DFT results

r²SCAN+rVV10 run on Bi1 Cl4 Li1 [P2/c, no. 13] finished: total (electronic + ionic) dielectric constant = 14.4
r²SCAN+rVV10 run on B1 Cl6 Sc4 [Pbam, no. 55] finished: magnetic moment = 0.00 μB/atom